Computed values

MACE-MPA-0 (machine-learned potential) gives Ni2AgCuAl6 [P3m1] (remark: without LO-TO splitting) a highest-frequency Γ mode without LO–TO splitting of 346 cm-1.
MS1 predicts that Mo-site Ca in hexagonal MoTe2 (1 in 8) (remark: doubtful: it includes the strain energy of another functional's geometry) has an energy of substitution of 1.40 eV.
DFT-PBEsol gives Hg substituting for Ga in D019 Fe3Ga [P63/mmc] (1 in 6) a density of electronic states g(E) within roughly 0.4 eV on either side of the Fermi level of 0.863 states/eV per atom, a near-EF spin polarization of -7.08 %, a total spin moment ms of the cell of 39.04 μB and a largest local spin magnetic moment μ_spin of 2.244 μB.
DFT-r2SCAN predicts that a (010)-oriented orthorhombic Pd4Au3 surface [#71] (9.9 Å film) has a workfunction of 5.18 eV.
DFT (LDA) predicts that rhombohedral Ti [#166] has a density of electronic states g(E) within roughly 0.2 eV on either side of the Fermi level of 1.302 states/eV per atom and a Fermi-surface average of vF of 2.658 10⁵ m/s.
DFT-r2SCAN gives rhombohedral Fr3K2AgSbP [#160] (remark: doubtful) a directionally averaged hole effective mass (harmonic mean) of 1.264 m_0.
r²SCAN+SOC gives monoclinic La4AgZn2Al [#12] a density of electronic states g(E) within roughly 0.4 eV on either side of the Fermi level of 0.889 states/eV per atom.
DFT-PBEsol predicts that orthorhombic PdAu5InSb [#38] has a formation enthalpy of -0.12 eV per atom.
r²SCAN+D3(BJ)-ATM predicts that Se-site S (next to 1 Mo and 2 Ti) in a sheet of Ti2ZrMoSe8 (1 in 16) (remark: doubtful: it includes the strain energy of another functional's geometry) has an energy of substitution of -0.40 eV.
DFT-PBEsol predicts that Ba3CaTeSe3 [Amm2] (remark: doubtful) has an electron effective mass of 0.39 m_0.
DFT-PBEsol gives Co substituting for Cu in CaNi3CuB [P6/mmm] (1 in 6) an energy of substitution of 0.84 eV.
BEEF-vdW gives Te substituting for S in stannite Cu2ZnSiS4 [I-42m] (1 in 16) (remark: doubtful: it includes the strain energy of another functional's geometry) an energy of substitution of 1.37 eV.
r²SCAN+D3(BJ) gives a nanosheet of CdI2-type CaI2 (4 layers) a VBM depth below vacuum of 6.84 eV.
DFT-HSE06 predicts that a neutral La vacancy (14-fold site) in Mg3La4 [Cmmm] (28-atom cell) has a density of electronic states g(E) within roughly 0.4 eV on either side of the Fermi level of 1.038 states/eV per atom.
rev-vdW-DF2 gives orthorhombic CoTeO3 [#62] (remark: not the ground state) a calculated energy band gap of 0.29 eV.
DFT-HSE06 predicts that a neutral S vacancy (site 2 of 4) in trigonal MgCd5S4Te2 [#156] (36-atom cell, from the pure elements) has an E_form of 3.26 eV.
DFT-r2SCAN predicts that a (100)-oriented tetragonal MgBeZn2O4 surface [#121] (11.0 Å film) has an EA of 5.19 eV.
DFT-PBEsol predicts that orthorhombic NdCoGe2 [#63] has a mean atomic volume of 17.8 Å³/atom.
DFT-PBEsol predicts that the (001) surface of Sc5Sb4Te [I4/m] (5.8 Å film) has a calculated energy band gap of 0.00 eV.
DFT-HSE06 predicts that a (010)-oriented monoclinic In4AlAs3Sb2 surface [#8] (4.4 Å film) has a calculated energy band gap of 2.01 eV.
DFT-PBEsol predicts that LiCaAs [P4/nmm] has a mean atomic volume of 20.2 Å³/atom.
TASK predicts that a (010)-oriented orthorhombic Ca2MgSbBi surface [#36] (8.7 Å film) has a calculated direct gap Eg,dir of 1.278 eV.
DFT-r2SCAN predicts that orthorhombic Cu7PtAu [#44] has a mean atomic volume of 12.7 Å³/atom.
r²SCAN+rVV10 gives a (100)-oriented monoclinic Rh3Sn4 surface [#12] (6.3 Å film) (remark: doubtful) a workfunction of 4.32 eV.
DFT-HSE06 gives a (010)-oriented monoclinic Ca3Zn2As4 surface [#12] (8.2 Å film) (remark: doubtful: it includes the strain energy of another functional's geometry) a γ_surf of 0.84 J m-2.
TM gives Ti5SeS3 [Cm] a density of electronic states g(E) within roughly 0.4 eV on either side of the Fermi level of 0.746 states/eV per atom.
DFT-PBEsol predicts that Sn-site Bi in rhombohedral Cd2HfSnO6 [#146] (1 in 4) has a calculated largest gap near EF of 0.776 eV and a calculated HOMO-LUMO energy gap ΔEHL of 0.000 eV.
r²SCAN+D3(BJ) gives a (010)-oriented monoclinic Ca3YZr2N6 surface [#12] (15.1 Å film) a density of electronic states g(E) within roughly 0.2 eV on either side of the Fermi level of 0.451 states/eV per atom.
B3LYP predicts that Al-site Hg in trigonal CrAlF6 [#163] (1 in 6) has a calculated largest gap near EF of 4.441 eV, a calculated HOMO-LUMO energy gap ΔEHL of 0.000 eV, a total spin moment ms of the cell of 17 μB and a largest local spin magnetic moment μ_spin of 2.417 μB.
DFT-r2SCAN gives the (110) surface of Rh3PtAl4 [P4/mmm] (6.2 Å film) a γ_surf of 1.89 J m-2.
vdW-DF predicts that a neutral Zr-on-W antisite in ZrV4W [F-43m] (24-atom cell, from the pure elements) (remark: doubtful: it includes the strain energy of another functional's geometry) has an E_form of 0.74 eV.
DFT-PBEsol predicts that a (10-10)-oriented hexagonal Y3Pd2Sn3 surface [#189] (6.5 Å film) has a γ_surf of 1.43 J m-2.